Calculated properties

Q: What does MACE-MPA-0 (machine-learned potential) give for RuRh2Pt in I4/mmm, tetragonal?
A: The E_f is 0.00 eV atom⁻¹.

Q: What does rVV10 give for BiSb3Se6 in Pm, monoclinic?
A: The E_f is -0.29 eV atom⁻¹.

Q: What does MACE-MPA-0 (machine-learned potential) give for B4NP2As in Cm, monoclinic?
A: The E_f is -0.20 eV atom⁻¹.

Q: What does PBEsol give for ordered BeZnSe0.5S1.5 in C2, monoclinic?
A: The E_f is -0.90 eV atom⁻¹.

Q: What does r2SCAN give for AgInSn in Amm2?
A: The E_f is 0.06 eV atom⁻¹.

Q: What does r2SCAN+D3(BJ) give for LaAuO3 in R-3c, rhombohedral?
A: The E_f is -1.81 eV atom⁻¹.

Task: estimate the LDA result for Ti2TaMo3 in P2/m, monoclinic.
Answer: E_f -0.10 eV atom⁻¹

Q: What does TPSS give for Ta4Ga2CN in P-3m1, trigonal?
A: The E_f is -0.61 eV atom⁻¹.